First-principles data

| formula | space group | case | method | remark | density of states within about 0.4 eV of the Fermi energy [states/eV per atom] |
|---|---|---|---|---|---|
| Mo3ReS4Se4 | Imm2 | W substituting for Mo (next to 4 S and 2 Se), 1 in 6 | HSE12 | doubtful: the average over energy may be far from the value at the Fermi level itself, and can even change the other way | 0.162 |